Computed values

We ran r2SCAN ΔSCF on r2SCAN+rVV10 geometries on a C atom (in C6H19GaN3; bonded to 3 H and N; C-N 1.44 Å; one of 4 alike) of reacted Ga(NMe2)3 (turned into C6H19GaN3 (with H from the slab, on O)) on α-cristobalite SiO2(101) with 4.9 single silanols per nm² (coverage 0.61 per nm²) (remark: its lab check passed, but had no case like this; other products may be lower) and found that its C 1s core-electron binding energy (CEBE) from the adsorbate-free substrate's vacuum level on a scale anchored to one measured line is 291.35 eV.